{"formula": "Pt", "sg": "I4/mmm", "xc": "DFT-PBEsol", "density of states N(E) averaged over approximately EF ± 0.2 eV [states/eV per atom]": 1.097, "average electron speed at the Fermi level [10⁵ m/s]": 6.698}
{"formula": "TiMo", "sg": "Pmmn", "case": "(010) surface, 11.0 Å film", "xc": "DFT (r2SCAN)", "density of states N(E) averaged over approximately EF ± 0.2 eV [states/eV per atom]": 1.160}
{"formula": "Pt3Pd2 (110)", "sg": "I4/mmm, #139", "case": "d_slab = 5.8 Å", "xc": "HSEsol", "density of states N(E) averaged over approximately EF ± 0.2 eV [states/eV per atom]": 1.001}
{"formula": "Sc4RhGa3", "case": "(110) film, thickness of about 9 Å, with substitution of the outermost Ga by Sn", "xc": "N12", "density of states N(E) averaged over approximately EF ± 0.2 eV [states/eV per atom]": 0.870}
{"formula": "Y4Pd2Ag (10-11)", "sg": "R-3m, #166", "case": "d_slab = 8.4 Å", "xc": "DFT (r2SCAN)", "density of states N(E) averaged over approximately EF ± 0.2 eV [states/eV per atom]": 0.857}
{"formula": "ScTi4Ir5", "sg": "P4/mmm", "xc": "r²SCAN+SOC", "density of states N(E) averaged over approximately EF ± 0.2 eV [states/eV per atom]": 0.745}
{"formula": "LaZrPd2", "sg": "P4/mmm, #123", "xc": "hybrid DFT (HSE06)", "density of states N(E) averaged over approximately EF ± 0.2 eV [states/eV per atom]": 0.584, "average electron speed at the Fermi level [10⁵ m/s]": 5.466}
{"formula": "Ru2Co (0001)", "sg": "P-3m1, #164", "case": "d_slab = 6.3 Å", "xc": "MS-B86bl", "density of states N(E) averaged over approximately EF ± 0.2 eV [states/eV per atom]": 1.133, "near-EF spin polarization [%]": -19.68, "largest local magnetic moment (spin contribution) [μ_B]": 1.073}
{"formula": "MgLa3Al2", "sg": "P-3m1", "case": "(10-10) surface, 9.3 Å film", "xc": "r²SCAN+D4", "density of states N(E) averaged over approximately EF ± 0.2 eV [states/eV per atom]": 0.785}
{"formula": "IrPt4Pd3 (100)", "sg": "I4/mmm, #139", "case": "d_slab = 5.8 Å", "xc": "DFT (LDA)", "remark": "doubtful", "density of states N(E) averaged over approximately EF ± 0.2 eV [states/eV per atom]": 1.904}
{"formula": "YNi2Ga", "case": "(11-20) film, roughly 12 angstroms thick, using the ordered phase's crystallographic axes", "xc": "hybrid DFT (HSE06)", "density of states N(E) averaged over approximately EF ± 0.2 eV [states/eV per atom]": 0.537}
{"formula": "TiNb2Cu", "sg": "P4mm", "case": "(110) surface, 4.6 Å film", "xc": "optB88-vdW", "density of states N(E) averaged over approximately EF ± 0.2 eV [states/eV per atom]": 1.072}